Computed values

HSE06 gives a vacant carbon site complexed with carbon-site oxygen in 4H-SiC (4H polytype, charge +1, spin 1/2, on the hexagonal site of C and the quasi-cubic site of C, about Cs symmetry, nucleus: C with 4 Si at 1.87 to 2.03 Å, 3.42 Å from the atom with the most spin, mean of 2 alike) a smallest-magnitude principal value of the ¹³C hyperfine tensor of 29.9 MHz, a ¹³C hyperfine principal value A_2 (intermediate in magnitude) of 30.2 MHz, a principal ¹³C hyperfine coupling constant of largest magnitude of 45.3 MHz and a core-polarization correction to the ¹³C Fermi-contact hyperfine coupling of -5.13 MHz.